Computed values

ordered Sc0.75Ga0.25N (P4/mmm), neutral vacant Ga site, 32-atom simulation cell, with respect to the elemental phases
functional: PET-MAD-S 1.6 (machine-learned potential)
ΔEf: 4.20 eV

Cd4SSe2Te (Pm), neutral Te-on-Se antisite (site 2 of 2), under -1% of biaxial strain in the (001) plane (on the ordered crystal's own axes), 32-atom cell, from the pure elements
functional: vdW-DF-C09
remark: doubtful: it includes the strain energy of another functional's geometry
ΔEf: 0.72 eV

TaW2 (Fmmm), neutral vacant W site, -1.2% biaxial strain in the (001) plane (cubic {110}), 36-atom supercell, Ta-rich conditions
functional: r²SCAN
remark: doubtful: it includes the strain energy of another functional's geometry
ΔEf: 4.42 eV

WTaS2Se2 (P-6m2), neutral Se-on-S antisite defect, 24-atom simulation cell, with respect to the elemental phases
functional: rev-vdW-DF2
remark: doubtful: it includes the strain energy of another functional's geometry
ΔEf: 0.65 eV

InGaAlN3 (P3m1), neutral vacant N site (next to 3 Al and 1 In), 36-atom simulation cell, with respect to the elemental phases
functional: GGA-PBE
ΔEf: 3.97 eV

CdZn5O6 (R3), neutral Zn vacancy (site 1 of 3), 24-atom cell, from the pure elements
functional: SevenNet-l3i5 (machine-learned potential)
ΔEf: 5.18 eV

MoReS2Se2 (P1), neutral S interstitial, 24-atom cell, from the pure elements
functional: PET-MAD-S 1.6 (machine-learned potential)
remark: doubtful: it includes the strain energy of another functional's geometry
ΔEf: 3.40 eV

Hf2GeSiO8 (I-4m2), neutral vacant Hf site (site 2 of 2), 48-atom simulation cell, with respect to the elemental phases
functional: MACE-MPA-0 (machine-learned potential)
ΔEf: 18.06 eV